Calculated properties

PdPt₇ (Fm-3m) / PET-MAD-S 1.6 (machine-learned potential) / formation enthalpy: -0.02 eV atom⁻¹
W₂Nb₂S₇Se (P3m1) / rVV10 (remark: doubtful: it includes the strain energy of another functional's geometry) / formation enthalpy: -0.95 eV atom⁻¹
IrPtGe2Si2 (R-3m) / optB88-vdW (remark: doubtful: it includes the strain energy of another functional's geometry) / formation enthalpy: -0.23 eV atom⁻¹
Sn₃NbS₇Se (R3m) / HSE06 hybrid DFT (remark: doubtful: it includes the strain energy of another functional's geometry) / formation enthalpy: -0.50 eV atom⁻¹
Co₄RuMo (F-43m) / DFT (PBEsol) / formation enthalpy: 0.05 eV atom⁻¹
ZnCd₃Mg₂O₆ (P2/m) / SevenNet-l3i5 (machine-learned potential) / formation enthalpy: -1.52 eV atom⁻¹
Hf₄CO₂N (P4/mmm) / r2SCAN meta-GGA / formation enthalpy: -1.99 eV atom⁻¹
C₂H₁₂F₆N₆Ti (C2/m) / DFT-LDA (remark: doubtful: it includes the strain energy of another functional's geometry) / formation enthalpy: -1.45 eV atom⁻¹